Sr2TiSnO6 (strontium titanium tin oxide) (P4/mmm, #123) was studied in GGA-PBEsol, where its cell length a equals 3.986 angstrom, its unit cell dimension c equals 7.932 angstrom, its D_calc equals 5.769 g cm⁻³ and its mean distance to the closest neighbouring atom equals 2.119 angstrom.